First-principles data

| Formula | Symmetry | System | Functional | Remark | Result |
|---|---|---|---|---|---|
| Lu3 Mg1 O1 | #221 | biaxially strained by +2% in the (111) plane | DFT (LDA) | - | computed energy band gap 0.0 eV |
| V2GeSi3 | Amm2 | - | HISS | - | electronic density of states near the Fermi level (within about 0.2 eV) 0.317 states/eV per atom |
| C2 F4 Lu3 Sc1 | #8 | - | HSE06+D3(BJ) | - | mean atomic volume 14 Å^3/atom |
| Be2 Hg2 S1 Se3 | #6 | - | optPBE-vdW | - | reciprocal of the direction-averaged inverse hole effective mass 0.241 m0; GH 24.70 GPa; Hill-averaged Young's modulus 64.74 GPa; highest Gamma-point phonon wavenumber of the calculated cell 529.2 cm^-1; νH 0.310; longitudinal sound speed in the polycrystalline material 3.773 km/s |
| As1 In1 O4 | #88 | - | DFT-r2SCAN | - | mean atomic volume 11 Å^3/atom |
| La1 O4 Sr3 | #12 | - | DFT-PBEsol | - | computed energy band gap 0.0 eV |
| Ga1 O4 V1 | #141 | 6 GPa | DFT-PBEsol | doubtful: two programs disagree under PBEsol | birefringence n∥ − n⊥ relative to the optic axis 0.095 |
| Cl4 Sn1 | #15 | 3 GPa | PET-MAD-S 1.6+D3(BJ) (machine-learned potential) | without LO-TO splitting | highest Γ-point phonon frequency 409 cm^-1 |